vacant O site near the interface of SiO2 on 4H-SiC (0001) and (000-1), 3.5 Å into the amorphous SiO2 from interface 1, the Si face, (0001), of 4H-SiC against SiO2, total charge 0, reaction: Si-Si + a free H atom → Si• + H-Si, or a bridge of H
functional: r2SCAN+rVV10
remark: one path at one site in one model; not checked against measurements
saddle-point energy relative to the neutral site and a free H atom: 0.16 eV